We ran DFT (r2SCAN) on tetragonal Mg₂Ir₄InGe₃ in P4̄m2, no. 115 and found that its ΔEf is -0.33 eV atom⁻¹. We ran PET-OMat-S (machine-learned potential) on trigonal Nb₅CrC₃N₃ in P3m1, no. 156 and found that its ΔEf is -0.58 eV atom⁻¹. We ran DFT (r2SCAN) on Tl3SbBr6 in Fm-3m and found that its ΔEf is -0.88 eV atom⁻¹. We ran DFT (LDA) on cubic InAuSb in F4̄3m, no. 216 and found that its ΔEf is -0.01 eV atom⁻¹.